First-principles data

We ran rev-vdW-DF2 on the reaction Ru(cymene)(tmm)* → Ru(cymene)* + tmm* on Ru(0001) precovered with 7.5 NH per nm² (1.59 nm² cell, cymene: p-cymene, tmm: trimethylenemethane) (remark: this method missed its lab check on clean surfaces' barriers; the layer has a lower arrangement that the search missed; the layer rearranges into a lower form than its reference; the clean surface's value is doubtful; only an estimate, as no saddle converged; it binds differently on the clean surface) and found that its energy of the transition state less that on the clean surface, both relative to the gas is 2.10 eV.
We ran rev-vdW-DF2 on the reaction Ir(MeCp)(chd)* → Ir(chd)* + (MeCp)* on Ir(111) precovered with 5.6 NH per nm² (1.61 nm² cell, chd: 1,3-cyclohexadiene) (remark: this method missed its lab check on clean surfaces' barriers; the layer has a lower arrangement that the search missed; the search may have missed a lower arrangement of the layer; the clean surface's value is doubtful; DFT didn't follow the whole path; it binds differently on the clean surface) and found that its energy of the transition state less that on the clean surface, both relative to the gas is 1.80 eV.
We ran r2SCAN+rVV10//rev-vdW-DF2 on the reaction Rh(C2H4)2(acac)* → Rh(C2H4)(acac)* + C2H4* on Rh(111) precovered with 23.5 B per nm² (1.57 nm² cell, acac: acetylacetonate) (remark: the same calculation in rev-vdW-DF2 missed its lab check on clean surfaces' barriers; the layer has a lower arrangement that the search missed; the surface itself rearranges; the search may have missed a lower arrangement of the layer; the slab's lower magnetic state isn't used; it binds differently on the clean surface; the clean surface's value is doubtful) and found that its energy of the transition state less that on the clean surface, both relative to the gas is 0.83 eV.
We ran optB88-vdW//rev-vdW-DF2 on the reaction Al(CH3)Cl2* → Al(CH3)Cl* + Cl* on Al/Co-terminated CoAl(110) precovered with 13.2 Al per nm² (0.91 nm² cell) (remark: the same calculation in rev-vdW-DF2 missed its lab check on clean surfaces' barriers; the saddle has no imaginary mode on a rigid slab; the clean surface was searched harder than the layer; a reactant or product has no intact minimum; the clean surface's value is doubtful; further bonds break past the saddle) and found that its energy of the transition state less that on the clean surface, both relative to the gas is -0.05 eV.
When the reaction Ti(N(CH3)2)2Cl2* → Ti(N(CH3)2)2Cl* + Cl* on Si-terminated C54-TiSi2(111) precovered with 13.9 H per nm² (1.36 nm² surface supercell) is calculated with r2SCAN+rVV10//rev-vdW-DF2 (remark: the same calculation in rev-vdW-DF2 missed its lab check on clean surfaces' barriers; the surface itself rearranges; may include a further rebuilding of the surface; it binds differently on the clean surface), the energy of the transition state less that on the clean surface, both relative to the gas is 1.29 eV.
When Al(CH3)3* dissociation into Al(CH3)2* and CH3* on Cl-precovered Mo(321) (7.2 Cl/nm²) (1.11 nm² surface supercell) is calculated with rev-vdW-DF2 (remark: this method missed its lab check on clean surfaces' barriers; the layer rearranges into a higher form than its reference, and a lower one may exist; the clean surface's value is doubtful), the energy of the transition state less that on the clean surface, both relative to the gas is 1.93 eV.
When the reaction Ni(CH2CHCH2)(Cp)* → Ni(cyclo[CCHCHCHCH])(CH2CHCH2)* + H* on Ni-terminated δ-Ni2Si(100) (axes b < a < c) precovered with 7.6 H per nm² (1.05 nm² surface supercell) is calculated with RPBE//rev-vdW-DF2 (remark: the layer rearranges into a higher form than its reference, and a lower one may exist; DFT didn't follow the whole path; it binds differently on the clean surface), the energy of the transition state less that on the clean surface, both relative to the gas is 1.30 eV.
We ran RPBE//rev-vdW-DF2 on the reaction Si3H8* → SiH3SiH2* + SiH3* on Co/Si-terminated CoSi(100) precovered with 3.2 Me-amd per nm² (1.56 nm² cell, Me-amd: N,N'-dimethylacetamidinate) (remark: the layer has a lower arrangement that the search missed; the barrier may be far too high, as the path may not begin at the reactant's lowest pose; the barrier may be too low, as DFT didn't follow the whole path; the clean surface's cell may differ in width) and found that its energy of the transition state less that on the clean surface, both relative to the gas is 5.97 eV.